DFT results

formula  case  method  remark  lower limit of log_10[R_uptake(Mo(110))/R_uptake(Si3N4)] at 550 °C  upper limit of log10(R_Mo(110)/R_Si3N4) for uptake at 550 °C
pristine Mo(110) compared with an amorphous Si3N4 surface carrying 4.3 NH2 and 4.3 NH groups per nm²  initial uptake of MoCl5 after the inhibitor benzaldehyde (100 Pa; a full layer wherever it stays), precursor at 10 Pa  transition-state theory on rev-vdW-DF2//r2SCAN+rVV10 (no better than guessing on published processes)  this method missed its lab check on sticking probabilities; first steps on ideal surfaces, not a film's selectivity; one patch of a glass that a learned potential made; the limits are for a further step that takes 1 s or no time; the slab has a lower form; this approach missed its lab check on selectivity; uptake on Mo(110) may be too high; uptake on Si3N4 may be too high  0.4  1.4